Simulation summary

compound; case; theory; remark; activation energy of the vacancy hop relative to that of Pd itself (difference in barriers minus vacancy binding) [eV]
Mg on Pd's site in amorphous Pd80Si20; mean over sites; PBEsol on r2SCAN geometries; "the same calculation in r2SCAN missed its lab check; a learned potential made the glass; some hops differ from the host atom's; only 1 site gave a value; sites were chosen for an easy hop of the host's atom"; -0.17